Computed values

Pd$_{2}$Ag$_{2}$AuIn$_{2}$ in #12; r2SCAN meta-GGA; density of states at the Fermi level 0.30 per eV per atom
HfTi$_{2}$Ge in #63; r2SCAN meta-GGA; stiffness coefficient c$_{44}$ 84.2 GPa; stiffness coefficient c$_{55}$ 111 GPa; stiffness coefficient c$_{66}$ 86.5 GPa
Y$_{4}$CoAu in #2; r2SCAN meta-GGA; Y 4d partial density of states at the Fermi level per eV per Y atom 0.75; Co 3d partial density of states at the Fermi level per eV per Co atom 0.35; Au 5d partial density of states at the Fermi level per eV per Au atom 0.068
ZrNiZnIn in #216; r2SCAN meta-GGA; plasma frequency ω$_{p}$ 4.92 eV; Fermi velocity v$_{F}$ (rms) 6.51 ×10⁵ m/s; electrical resistivity times electron MFP 13.4 ×10⁻¹⁶ Ω m²
GeF$_{2}$ (germanium difluoride) in #62; r2SCAN+rVV10 shifted to the HSE06 gap; photon energy hν at the 1 per micron onset of direct absorption 5.64 eV; calculated onset–gap separation (E$_{onset}$ − E$_{gap}$) 0.43 eV; photon energy hν at the 10 per micron onset of direct absorption 5.73 eV; linear absorption coefficient (direct transitions, 589 nm) 0.00 per μm; ideal PCE at 0.5 μm absorber thickness (direct transitions only) 0.0 %
FeHCl4 in P21/m; r2SCAN+U+rVV10; hole eff. mass (24° from bc-plane normal) 7.2 m_0; b-axis hole mass m$_{h}$,b 9.0 m_0; hole effective mass at 3° from [10$\bar{1}$] 11 m_0
AgTeO$_{2}$(NO$_{3}$) in #60; r2SCAN shifted to the HSE06 gap; photon energy hν at the 1 per micron onset of direct absorption 3.96 eV; calculated onset–gap separation (E$_{onset}$ − E$_{gap}$) 0.34 eV; photon energy hν at the 10 per micron onset of direct absorption 4.24 eV; linear absorption coefficient (direct transitions, 589 nm) 0.00 per μm; ideal PCE at 0.5 μm absorber thickness (direct transitions only) 0.1 %
UTiNb2O10 in Fddd; r2SCAN shifted to the HSE06 gap; photon energy hν at the 1 per micron onset of direct absorption 4.22 eV; calculated onset–gap separation (E$_{onset}$ − E$_{gap}$) 0.10 eV; photon energy hν at the 10 per micron onset of direct absorption 4.67 eV; linear absorption coefficient (direct transitions, 589 nm) 0.00 per μm; ideal PCE at 0.5 μm absorber thickness (direct transitions only) 0.0 %
NiPtZn6 in Fmmm; r2SCAN meta-GGA; plasma frequency ω$_{p}$ 7.26 eV; Fermi velocity v$_{F}$ (rms) 9.55 ×10⁵ m/s; electrical resistivity times electron MFP 9.51 ×10⁻¹⁶ Ω m²; plasma frequency along the direction where it is lowest 6.51 eV; largest intraband plasma frequency 8.00 eV; ρ$_{0λ}$ along the best axis 8.17 ×10⁻¹⁶ Ω m²
Sc$_{8}$C$_{3}$O in #166; r2SCAN meta-GGA; plasma frequency ω$_{p}$ 2.85 eV; Fermi velocity v$_{F}$ (rms) 3.28 ×10⁵ m/s; electrical resistivity times electron MFP 19.8 ×10⁻¹⁶ Ω m²; plasma frequency along the direction where it is lowest 1.49 eV; largest intraband plasma frequency 3.33 eV; ρ$_{0λ}$ along the best axis 14.5 ×10⁻¹⁶ Ω m²
BaErAgTe$_{3}$ in #63; HSE06 hybrid DFT (remark: 4f levels left out); calculated minimum direct band gap 1.64 eV; calculated electronic band gap E$_{g}$ with SOC included 1.08 eV; calculated lowest direct bandgap including spin-orbit interaction 1.44 eV
La$_{2}$SbS in #164; r2SCAN+rVV10; plasma frequency ω$_{p}$ 2.94 eV; Fermi velocity v$_{F}$ (rms) 4.84 ×10⁵ m/s; electrical resistivity times electron MFP 30.2 ×10⁻¹⁶ Ω m²; plasma frequency along the direction where it is lowest 1.89 eV; largest intraband plasma frequency 3.34 eV; ρ$_{0λ}$ along the best axis 23.6 ×10⁻¹⁶ Ω m²
C$_{16}$H$_{18}$ in #15; r2SCAN+rVV10; calculated electronic band gap 4.0 eV
Sc$_{3}$PuS$_{4}$ in #166; r2SCAN meta-GGA; scandium 3d occupation number per atom 1.9; DOS-weighted average of E − E$_{F}$ over occupied Sc 3d states -3.62 eV; plutonium 6d occupation number per atom 2.2; plutonium 5f occupation number per atom 5.5; DOS-weighted average of E − E$_{F}$ over occupied Pu 5f states -1.09 eV; sulfur 3p occupation number per atom 4.6
hexagonal CoNiP; r2SCAN meta-GGA; colour parameter L* 77; a* -2; b* (CIELAB color) 1; C* (CIELAB color) 3
Ba$_{3}$YB$_{24}$ in #123; r2SCAN meta-GGA; plasma frequency ω$_{p}$ 2.71 eV; Fermi velocity v$_{F}$ (rms) 7.79 ×10⁵ m/s; electrical resistivity times electron MFP 53.6 ×10⁻¹⁶ Ω m²; plasma frequency along the direction where it is lowest 1.57 eV; largest intraband plasma frequency 3.12 eV; ρ$_{0λ}$ along the best axis 41.2 ×10⁻¹⁶ Ω m²